- CdCl2-type CoCl2 (space group R-3m), sheet, 2 layers: LAK electron affinity 5.27 eV
- Mo3Se5Te (space group Cm), isolated sheet, 2L: HSE06@PBE (remark: doubtful) electron affinity 3.30 eV
- CuPt-ordered Ga0.5Al0.5As, (11-20) facet, 12.2 Å thick film: r²SCAN electron affinity 4.12 eV
- ordered NaCl0.5Br0.5 (space group R-3m), (11-20) facet, 8.0 Å thick film: LDA electron affinity 2.39 eV
- ordered GeTe0.5Se0.5, isolated sheet: HSE06@PBE electron affinity 3.19 eV
- Na2Zn2S3 (space group P2_1/c), (010) facet, 7.1 Å thick film: PBE electron affinity 2.38 eV
- In2GaSe2S (space group Cm), sheet, 2 layers: HSE06@PBE electron affinity 4.38 eV
- LiAlO2 (space group P4_12_12), (001) facet, 4.7 Å thick film: WC electron affinity 2.65 eV
- rhombohedral Sb2Se3, isolated sheet, 3L: r²SCAN+D4 electron affinity 4.88 eV; vs experiment: Sb2Se3 (Pnma): electron affinity = 4.15 eV
- ordered GaSe0.5S0.5, neutral antisite S on the Se sublattice (SSe) in a sheet, 36 atoms/cell: HSE06@PBE (remark: doubtful) electron affinity 3.23 eV
- AgGaO2 (space group P3m1), (11-20) facet, 6.3 Å thick film: PBEsol electron affinity 5.32 eV
- ferroelectric NaNO2, (010) facet, 8.2 Å thick film: r²SCAN electron affinity 4.37 eV